{"compound": "Zr4NiCu", "space_group": "P4/mcc", "system": "(101) surface, 4.0 Å film", "method": "DFT-PBEsol", "density of states within about 0.2 eV of the Fermi level [states/eV per atom]": 1.330}
{"compound": "Y8RuCu2", "system": "(110) film, about 10 Å thick (on the ordered crystal's own axes)", "method": "DFT-PBEsol", "density of states within about 0.2 eV of the Fermi level [states/eV per atom]": 1.215}
{"compound": "ScAu", "space_group": "#221", "method": "DFT (r2SCAN)", "density of states within about 0.2 eV of the Fermi level [states/eV per atom]": 0.630, "mean Fermi velocity [10⁵ m/s]": 5.996}
{"compound": "Zr2Ti3Ge4", "space_group": "#14", "system": "(010) face, slab thickness = 10.3 Å", "method": "HISS", "density of states within about 0.2 eV of the Fermi level [states/eV per atom]": 0.464}
{"compound": "TaMn2S6", "space_group": "#12", "system": "ultrathin sheet, 1 layer thick", "method": "rVV10", "density of states within about 0.2 eV of the Fermi level [states/eV per atom]": 0.404, "spin polarisation near the Fermi level [%]": -83.35, "largest spin moment on one atom [μB]": 2.535}
{"compound": "Ti5Te", "space_group": "#65", "system": "(100) face, slab thickness = 4.0 Å", "method": "DFT (LDA)", "density of states within about 0.2 eV of the Fermi level [states/eV per atom]": 1.675}
{"compound": "Ti2Pt3Zn2", "space_group": "R-3m", "method": "DFT (LDA)", "density of states within about 0.2 eV of the Fermi level [states/eV per atom]": 0.596}
{"compound": "SrRuFeGe2", "space_group": "#119", "system": "(100) face, slab thickness = 8.2 Å", "method": "DFT (r2SCAN)", "density of states within about 0.2 eV of the Fermi level [states/eV per atom]": 0.536, "spin polarisation near the Fermi level [%]": -10.69, "largest spin moment on one atom [μB]": 2.713}
{"compound": "MnCo4Al5", "space_group": "P4/mmm", "system": "(110) surface, 8.0 Å film", "method": "optPBE-vdW", "density of states within about 0.2 eV of the Fermi level [states/eV per atom]": 0.660, "spin polarisation near the Fermi level [%]": -4.27, "largest spin moment on one atom [μB]": 2.745}
{"compound": "TiRh5Ga4", "space_group": "P4/mmm", "system": "(101) surface, 11.5 Å film", "method": "OFR2", "density of states within about 0.2 eV of the Fermi level [states/eV per atom]": 0.533}
{"compound": "Sc3CuZn3Si2", "space_group": "#189", "system": "(10-10) face, slab thickness = 11.1 Å", "method": "hybrid DFT (HSE06)", "density of states within about 0.2 eV of the Fermi level [states/eV per atom]": 0.392}
{"compound": "AgTeSe4", "space_group": "P2/c", "system": "(010) surface, 7.9 Å film", "method": "DFT (r2SCAN)", "density of states within about 0.2 eV of the Fermi level [states/eV per atom]": 0.391}
{"compound": "Ag4Cu3", "space_group": "C2/m", "system": "(001) surface, 22.6 Å film", "method": "vdW-DF-cx", "density of states within about 0.2 eV of the Fermi level [states/eV per atom]": 0.294}
{"compound": "Fe5Co3Pd2", "space_group": "#123", "system": "(101) face, slab thickness = 10.8 Å", "method": "DFT (r2SCAN)", "density of states within about 0.2 eV of the Fermi level [states/eV per atom]": 0.436, "spin polarisation near the Fermi level [%]": -37.82}
{"compound": "Fe2NiGa", "space_group": "F-43m", "method": "N12", "density of states within about 0.2 eV of the Fermi level [states/eV per atom]": 0.636, "mean Fermi velocity [10⁵ m/s]": 3.281, "spin polarisation near the Fermi level [%]": -23.31, "largest spin moment on one atom [μB]": 2.509}
{"compound": "AlB3P2As2", "space_group": "P3m1", "method": "hybrid DFT (HSE06)", "density of states within about 0.2 eV of the Fermi level [states/eV per atom]": 0.067}
{"compound": "rutile CrO2", "system": "(100) face, slab thickness = 6.6 Å", "method": "DFT-PBEsol", "density of states within about 0.2 eV of the Fermi level [states/eV per atom]": 0.420, "spin polarisation near the Fermi level [%]": 99.87, "largest spin moment on one atom [μB]": 2.238}
{"compound": "Ta4GaAlC2", "space_group": "P-6m2", "method": "r2SCAN-L", "density of states within about 0.2 eV of the Fermi level [states/eV per atom]": 0.345}
{"compound": "CaLaZnIn", "space_group": "#216", "system": "(110) face, slab thickness = 10.7 Å", "method": "vdW-DF3-opt1", "remark": "doubtful", "density of states within about 0.2 eV of the Fermi level [states/eV per atom]": 0.692}
{"compound": "Nb2Ru", "space_group": "#164", "system": "(10-10) face, slab thickness = 15.6 Å", "method": "DFT (LDA)", "density of states within about 0.2 eV of the Fermi level [states/eV per atom]": 0.763}
{"compound": "VCr8", "space_group": "#139", "system": "(100) face, slab thickness = 8.5 Å", "method": "rMS-RPBEl", "density of states within about 0.2 eV of the Fermi level [states/eV per atom]": 0.996}
{"compound": "ZrRhCuIn", "system": "(110) slab, ~9 Å thick", "method": "hybrid DFT (HSE06)", "density of states within about 0.2 eV of the Fermi level [states/eV per atom]": 0.474}
{"compound": "PdAg4Zn5", "space_group": "#123", "system": "(101) face, slab thickness = 12.1 Å", "method": "r2SCAN+SOC", "density of states within about 0.2 eV of the Fermi level [states/eV per atom]": 0.283}
{"compound": "HfZrBi", "space_group": "#107", "system": "(110) face, slab thickness = 10.6 Å", "method": "TM", "density of states within about 0.2 eV of the Fermi level [states/eV per atom]": 1.170}